| compound | symmetry | functional | remark | result |
|---|---|---|---|---|
| Cu3PtY4 | Pmm2, no. 25 | r2SCAN | - | elastic stiffness constant C11 99.2 GPa; elastic stiffness constant C12 61.8 GPa; elastic stiffness constant C13 66.5 GPa; elastic stiffness constant C22 115 GPa; elastic stiffness constant C23 67.7 GPa; elastic stiffness constant C33 107 GPa |
| Cs3Ce2BiTe6 | C2/m | HSE06 | - | computed Eg (direct) 2.80 eV |
| Hf2Ag | I4/mmm | r2SCAN | - | elastic shear modulus 57.9 GPa; Young modulus 150 GPa; Poisson's ratio (μ) 0.29; mass per unit volume 12.6 g/cm^3; modulus of hydrostatic compression 121 GPa; universal anisotropy index A^U 0.72 |
| La6CSe3S2 | C2/m, no. 12 | r2SCAN+rVV10 | - | orbital-resolved DOS at EF for La 5d (eV⁻¹ per La atom) 0.60; orbital-resolved DOS at EF for La 4f (eV⁻¹ per La atom) 0.11; orbital-resolved DOS at EF for C 2p (eV⁻¹ per C atom) 0.081; orbital-resolved DOS at EF for Se 4p (eV⁻¹ per Se atom) 0.063; orbital-resolved DOS at EF for S 3p (eV⁻¹ per S atom) 0.040 |
| NpRbN2 | C2/m, no. 12 | r2SCAN | - | computed Eg (direct) 0.81 eV; computed Eg (with SOC) 0.61 eV |
| PuPtBaS3 | Cmcm, no. 63 | r2SCAN | - | plutonium 5f band centre (filled states only, valence band top at zero) -1.61 eV; n(S 3p) per atom summed over filled states 4.7; sulfur 3p band centre (filled states only, valence band top at zero) -3.61 eV |
| Zn2Pt2CaSr | P-3m1, no. 164 | r2SCAN | - | mean Bader charge on strontium atoms 1.42 e; mean Bader charge on calcium atoms 1.41 e; mean Bader charge on platinum atoms -1.49 e; mean Bader charge on zinc atoms 0.07 e |
| Y4Ir4Ga | C2/m | r2SCAN | - | K0 124 GPa |
| C4H2N2O2STl2 | P21/c, no. 14 | HSE06 | - | computed Eg (direct) 3.36 eV; computed Eg (with SOC) 3.08 eV; computed SOC-corrected minimum direct gap 3.22 eV |
| Zn4Mg8La | I4/mmm, no. 139 | r2SCAN | - | bare Drude plasma energy 4.49 eV; minimum unscreened ħω_p over polarizations 3.72 eV; first (lowest) plasmon energy 11.47 eV; plasmonic quality factor −ε1/ε2 at 633 nm 0.95; solar energy absorption of an opaque layer 25 %; fraction of daylight transmitted by a 10-nm-thick film 18 % |
| Ga5Pt3Y2 | Cmc21, no. 36 | r2SCAN | - | electronic DOS at the Fermi energy 0.40 per eV per atom |
| AuFr5H4 | Immm, no. 71 | r2SCAN+rVV10 | - | a-axis hole effective mass 0.61 m_e; effective mass of holes in the b direction 0.76 m_e; hole eff. mass (c direction) 1.1 m_e |
| Pt2Si | P-62m | r2SCAN | - | orbital-resolved DOS at EF for Pt 5d (eV⁻¹ per Pt atom) 0.13; orbital-resolved DOS at EF for Si 3p (eV⁻¹ per Si atom) 0.18 |
| Pd9NiCr2 | P4/mmm, no. 123 | r2SCAN | metallic, and in good metals electrons carry most of the heat | bulk modulus divided by modulus of rigidity 2.86; compressional wave velocity 4.87 km/s; shear wave velocity 2.38 km/s; average speed of sound 2.67 km/s; Debye temperature TD 326 K; glass limit of κ_lat 0.90 W/m·K |
| BaRbPTe4 | P21/m, no. 11 | r2SCAN+rVV10 | - | computed VBM–CBM gap 0.44 eV |
| ZnIr2Ba | R3m, no. 160 | r2SCAN | - | bare Drude plasma energy 4.20 eV; minimum unscreened ħω_p over polarizations 1.72 eV; first (lowest) plasmon energy 10.85 eV; solar energy absorption of an opaque layer 51 %; fraction of daylight transmitted by a 10-nm-thick film 35 %; width of the photon-energy range with hyperbolic dispersion 0.29 eV |